Simulation summary

* Ba3Ga4Ge2 in C2/m: r2SCAN meta-GGA average Ge-site bond length (3 nearest neighbors) 2.541 Å
* monoclinic GeCl3F3Si in No. 12: r2SCAN+D3(BJ) average Ge-site bond length (3 nearest neighbors) 1.718 Å